formula & symmetry & method & remark & result \\
\hline
Cs$_{3}$Au$_{2}$I & No. 71 & r²SCAN+D3(BJ) & doubtful: it includes the strain energy of another functional's geometry & E$_{f}$ -0.81 eV per atom \\
B$_{4}$As$_{3}$P & No. 8 & HSE06 & - & density 4.756 g/cm^3; average nearest-neighbor distance ⟨d$_{NN}$⟩ 2.012 Å; unit-cell parameter a 12.38 Å; lattice constant b 3.313 Å; cell parameter along the c axis 5.741 Å; interaxial angle β in the conventional cell 117.6 degrees \\
TaVAl$_{2}$ & No. 123 & r²SCAN+SOC & - & average DOS within approximately ±0.2 eV of the Fermi level 0.528 states/eV per atom; mean Fermi velocity ⟨v$_{F}$⟩ 3.422 10⁵ m/s \\
Sc$_{2}$InAlN$_{4}$ & No. 12 & PET-OMAD-S+D3(BJ) (machine-learned potential) & without LO-TO splitting & highest-frequency Γ mode without LO–TO splitting 666 cm^-1 \\